DFT results

Formula, Case, Theory, Remark, Size of its energy difference between the two domains [eV]
O-site vacancy at the (100)-plane 180° domain wall in Pca2₁ orthorhombic HfO2, "with the tetragonal pattern reversed and the polar layers in register, charge +2, defect at (0.25, 0.75, 0.25) of the non-polar parent's cell, 3-fold O site, one defect per 51 Å² of wall", PBEsol on r²SCAN+rVV10 geometries, "not checked against measurements; uncorrected for its images' field, which can attract the wall", 0.001